* MgSr2Zn (P4/mmm): r2SCAN+D3(BJ) formation enthalpy -0.10 eV/atom
* Co4Cu5 (I4/mmm): GGA-PBEsol formation enthalpy 0.14 eV/atom
* Ni12Sb3Zn (P4/mmm): AM05 (remark: doubtful: it includes the strain energy of another functional's geometry) formation enthalpy -0.21 eV/atom
* C4Hf3Mo3Nb2 (P3m1): HSE formation enthalpy -0.21 eV/atom
* Ir3Ni7 (C2/m): GGA-PBEsol formation enthalpy 0.04 eV/atom
* AsCs2F6Rb (Fm-3m): r2SCAN-L (remark: doubtful: it includes the strain energy of another functional's geometry) formation enthalpy -2.58 eV/atom
* Cl7KMo2O2 (C2/c): WC (remark: doubtful: it includes the strain energy of another functional's geometry) formation enthalpy -1.47 eV/atom
* Mo2S3 (P21/m): LAK (remark: doubtful: it includes the strain energy of another functional's geometry) formation enthalpy -0.80 eV/atom [measured: formation enthalpy = -99 kcal/mol (298 K)]
* MgY2 (Cmcm): GGA-PBEsol formation enthalpy -0.07 eV/atom
* CaHgSn (P6_3mc): r2SCAN+SOC (remark: doubtful: it includes the strain energy of another functional's geometry) formation enthalpy -0.65 eV/atom
* IrRh8 (I4/mmm): DFT-LDA (remark: doubtful: it includes the strain energy of another functional's geometry) formation enthalpy 0.01 eV/atom
* V4W5 (C2/m): GGA-PBEsol formation enthalpy -0.09 eV/atom